compound	case	functional	remark	E_seg (best site, relative to the matching site in bulk NiAl, negative if bound) [eV]
Mn substituting for Ni at the Σ5 (310)[001] symmetric tilt grain boundary in CsCl-type NiAl	1.29 solute atoms per nm²	GGA-PBEsol	not checked against measurements	-0.43